free-standing (001) slab of tetragonal (P42/nmc) HfO2 with 6 cation layers, indexed on a 3.6 × 3.6 × 5.2 Å cell, with 2 HF taken up on each face per 25 Å² cell by r2SCAN+rVV10 (remark: not checked against measurements; it may have no barrier to the lower form; only metastable) -> avg. bond length (cation layer no. 1 from the surface, top/bottom avg.) 2.100 angstrom, avg. bond length (cation layer no. 2 from the surface, top/bottom avg.) 2.153 angstrom, avg. bond length (cation layer no. 3 from the surface, top/bottom avg.) 2.155 angstrom
Pca2_1 Hf0.5Zr0.5O2 (110) slab in vacuum (8 cation layers), polar axis c, Hf and Zr in alternate planes, in-plane lattice relaxed, with areas as cut, bare by r2SCAN+rVV10 (remark: not checked against measurements) -> avg. bond length (cation layer no. 1 from the surface, top/bottom avg.) 2.070 angstrom, avg. bond length (cation layer no. 2 from the surface, top/bottom avg.) 2.134 angstrom, avg. bond length (cation layer no. 3 from the surface, top/bottom avg.) 2.137 angstrom, avg. bond length (cation layer no. 4 from the surface, top/bottom avg.) 2.141 angstrom
freestanding ZrO2 membrane with (-111) faces and 3 cation layers, derived from the monoclinic P21/c polymorph, with 4 × (O replaced by 2 F) on each face per 44 Å² cell by r2SCAN+rVV10 (remark: not checked against measurements) -> avg. bond length (cation layer no. 1 from the surface, top/bottom avg.) 2.111 angstrom, avg. bond length (cation layer no. 2 from the surface, top/bottom avg.) 2.136 angstrom